Computed values

* LaPt5 (P6/mmm), -1.6% uniaxial strain along [1-100]: optB88-vdW strain-induced change in total energy 2.863 meV/atom, σ (uniaxial, tension positive) -3.078 GPa
* CdHg2ZnS4 (Amm2), +1.5% biaxial strain in the (100) plane: PET-OMAD-S+D3(BJ) (machine-learned potential) strain-induced change in total energy 3.056 meV/atom, average in-plane normal stress (+ tensile, − compressive) 1.457 GPa
* θ-Al2O3 (C2/m), +2% biaxial strain in the (001) plane: rigid-ion Morse (force field) strain-induced change in total energy 7.993 meV/atom, average in-plane normal stress (+ tensile, − compressive) 7.250 GPa
* FePt3 (P4/mmm), +1.6% uniaxial strain along [001], other dimensions held: MEAM (force field) strain-induced change in total energy 3.583 meV/atom, σ (uniaxial, tension positive) 4.976 GPa
* SnGeSi2O8 (Pmmm), +2.4% uniaxial strain along [010]: rigid-ion Morse (force field) strain-induced change in total energy 7.301 meV/atom, σ (uniaxial, tension positive) 9.906 GPa
* cubic gallium antimonide, -1.5% biaxial strain in the (111) plane: GGA-PBE strain-induced change in total energy 4.792 meV/atom, average in-plane normal stress (+ tensile, − compressive) -1.667 GPa
* Au2Cu2InSn (I4mm), +3.38% shear strain between [110] and [001]: PET-OMAD-S (machine-learned potential) strain-induced change in total energy 1.647 meV/atom, shear stress component 0.911 GPa
* Cu4SnSiO8 (P2/m), -3% biaxial strain in the (001) plane: GGA-PBE strain-induced change in total energy 15.45 meV/atom, average in-plane normal stress (+ tensile, − compressive) -7.799 GPa
* Y6ScAlN8 (C2/m), -3% uniaxial strain along [001], other dimensions held: SevenNet-0 (machine-learned potential) strain-induced change in total energy 10.58 meV/atom, σ (uniaxial, tension positive) -8.503 GPa
* SrPbZr2O6 (Pmm2), -2.4% uniaxial strain along [010]: GGA-PBE strain-induced change in total energy 4.995 meV/atom, σ (uniaxial, tension positive) -4.255 GPa
* In2GaAlO6 (P-6m2), +1.5% uniaxial strain along [11-20]: MACE-MPA-0 (machine-learned potential) strain-induced change in total energy 1.345 meV/atom, σ (uniaxial, tension positive) 2.454 GPa
* SrHfNi4Si4 (C2/m), +3% biaxial strain in the (010) plane: MACE-MPA-0 (machine-learned potential) strain-induced change in total energy 17.04 meV/atom, average in-plane normal stress (+ tensile, − compressive) 5.827 GPa
* WMo (Cmmm), +2.4% biaxial strain in the (100) plane: CHGNet 0.3.0 (machine-learned potential) strain-induced change in total energy 13.46 meV/atom, average in-plane normal stress (+ tensile, − compressive) 5.281 GPa
* IrCo (R-3m), -1.5% biaxial strain in the (0001) plane: SevenNet-l3i5 (machine-learned potential) (remark: not the ground state) strain-induced change in total energy 13.47 meV/atom, average in-plane normal stress (+ tensile, − compressive) -11.90 GPa
* Ga6AlP3As4 (R3m), -3% uniaxial strain along [11-20]: PET-OMat-S (machine-learned potential) strain-induced change in total energy 7.253 meV/atom, σ (uniaxial, tension positive) -3.540 GPa
* L10 NiFe (P4/mmm), +0.5% biaxial strain in the (001) plane: CHGNet 0.3.0 (machine-learned potential) strain-induced change in total energy 0.093 meV/atom, average in-plane normal stress (+ tensile, − compressive) 0.201 GPa
* Hf2Zr3N5 (R-3m), +1% uniaxial strain along [010], other dimensions held: PET-OMAD-S (machine-learned potential) strain-induced change in total energy 1.544 meV/atom, σ (uniaxial, tension positive) 4.190 GPa
* CdMgSSe (P3m1), +1.5% biaxial strain in the (0001) plane, other dimensions held: GGA-PBEsol strain-induced change in total energy 4.128 meV/atom, average in-plane normal stress (+ tensile, − compressive) 1.755 GPa
* ZnTe (F-43m), -3% uniaxial strain along [110]: GGA-PBE strain-induced change in total energy 5.273 meV/atom, σ (uniaxial, tension positive) -1.936 GPa
* CuAu-I ordered GaInAs2 (P-4m2), -1% biaxial strain in the (001) plane: LDA strain-induced change in total energy 1.538 meV/atom, average in-plane normal stress (+ tensile, − compressive) -0.987 GPa
* RuCoCuAl3 (Amm2), +1.2% uniaxial strain along [100]: CHGNet 0.3.0 (machine-learned potential) strain-induced change in total energy 0.517 meV/atom, σ (uniaxial, tension positive) 1.029 GPa
* NbSbO5 (Cc), -1.6% biaxial strain in the (001) plane: GGA-PBE strain-induced change in total energy 5.200 meV/atom, average in-plane normal stress (+ tensile, − compressive) -4.039 GPa
* Sn4GeSe10 (P-3m1), +2.4% uniaxial strain along [1-100], other dimensions held: PBE+D3(BJ) strain-induced change in total energy 4.195 meV/atom, σ (uniaxial, tension positive) 2.348 GPa
* NaLiTaNbO6 (C2), +2% biaxial strain in the (100) plane, other dimensions held: SevenNet-l3i5 (machine-learned potential) strain-induced change in total energy 5.133 meV/atom, average in-plane normal stress (+ tensile, − compressive) 2.893 GPa